First-principles data

We ran r2SCAN+rVV10 on the band of the symmetric O-C stretch of CH bonded to two O (mixed with the bend of CH bonded to two O; one mode per cell) at the reacting site after the step O-HfCl3* + HCOOH → O-HfCl2(O2CH)* + HCl (earlier: HfCl4 binds at O-H and loses Cl as HCl) on alpha-cristobalite SiO2 (101) surface carrying 4.9 × 10¹⁴ single silanols/cm² (1.6 nm² surface cell) (remark: the product may have lower forms) and found that its average bond length for the stretching mode is 1.273 Å, its longitudinal interatomic force constant (Cartesian IFC) of the bond is 44.3 eV/Å² and its participation of the named motion in the band is 49 %.
We ran DFT-PBEsol on the band of the W-C stretch of C bonded to three Mo, O and W (one mode per cell) at the reacting site after the step W(CO)6 → W(CO)5* + CO* on Mo(110) (clean) (1.1 nm² surface cell) (remark: the product may have lower forms) and found that its average bond length for the stretching mode is 2.130 Å.
When the band of the Si-Si stretch of SiH bonded to two Cl and Si (mixed with the symmetric Si-Cl stretch of Cl bonded to Si; motion of the slab's own bonds; one mode per cell) at the reacting site after the step SiH2Cl2(g) → SiHCl2* + H* (at two neighbouring top atoms (bare Si and bare Si)) on otherwise H-covered Si(111) (1.2 nm² cell) is calculated with DFT-PBEsol (remark: the product may have lower forms), the average bond length for the stretching mode is 2.343 Å.
We ran rev-vdW-DF2 on the band of the C-O stretch of CO bonded to Ru (the lower in wavenumber of 2 such; one mode per cell) at the reacting site after the step Ru(dmbd)(CO)3 → Ru(dmbd)(CO)2* + CO* (dmbd = 2,3-dimethylbutadiene) on Al(111) (clean) (1.1 nm² surface cell) (remark: the product may have lower forms) and found that its average bond length for the stretching mode is 1.167 Å.
We ran r2SCAN+rVV10 on the band of the In-Cl stretch of Cl bonded to In (one mode per cell) at the reacting site after the step MoO2Cl2 → MoO2Cl* + Cl* on bare (110) surface of InAs (1.6 nm² surface cell) (remark: the product may have lower forms) and found that its average bond length for the stretching mode is 2.385 Å and its longitudinal interatomic force constant (Cartesian IFC) of the bond is 9.3 eV/Å².
We ran DFT-PBEsol on the band of the antisymmetric C-H stretch of CH3 bonded to C (4 modes per cell) at the reacting site after the step O-AlMe(OiPr)* + H2O → O-Al(OH)(OiPr)* + CH4 (earlier: AlMe2(OiPr) monomer binds at O-H and loses Me as CH4) on amorphous InGaZnO4 with a surface OH density of 6.9 nm⁻² (1.2 nm² surface cell) (remark: one small patch, and a learned potential made the glass; the product may have lower forms) and found that its average bond length for the stretching mode is 1.104 Å.
We ran DFT-PBEsol on the band of the antisymmetric C-H stretch of CH3 bonded to Si (2 modes per cell) at the reacting site after the step SiH3CH3(g) → SiH2CH3* + H* (at the two atoms of one dimer (bare Si and bare Si)) on 2×1 reconstruction of clean Si0.5Ge0.5(001) (2.5 nm² surface cell) (remark: the product may have lower forms) and found that its average bond length for the stretching mode is 1.103 Å.
When the band of the symmetric Hf-N stretch of NH2 bonded to Hf (one mode per cell) at the reacting site after the step N-Hf(NH2)(NEtMe)2* + NH3 → N-Hf(NH2)2(NEtMe)* + HNEtMe (earlier: Hf(NEtMe)4 binds at N-H and loses NEtMe as HNEtMe, then NH3 replaces the grafted group's NEtMe with NH2, releasing HNEtMe) on β-Si3N4(0001) with surface densities of 6.0 nm⁻² for NH2 and 6.0 nm⁻² for NH (1.5 nm² surface cell) is calculated with r2SCAN+rVV10 (remark: the product may have lower forms), the average bond length for the stretching mode is 2.050 Å and the longitudinal interatomic force constant (Cartesian IFC) of the bond is 16.2 eV/Å².